r2SCAN predicts that Rh3Co (space group Imm2, orthorhombic) has a width of the hyperbolic frequency range of 0.00 eV and a mean interband ε″ (800–2500 nm) of 75.
r2SCAN gives Ga2InAg (space group P2_1/m, monoclinic) a width of the hyperbolic frequency range of 0.00 eV and a mean interband ε″ (800–2500 nm) of 52.
r2SCAN gives Ga5In (space group Cmmm, orthorhombic) a width of the hyperbolic frequency range of 0.00 eV and a mean interband ε″ (800–2500 nm) of 60.
r2SCAN predicts that VNbAs (space group Pnma, orthorhombic) has a width of the hyperbolic frequency range of 0.00 eV and a mean interband ε″ (800–2500 nm) of 46.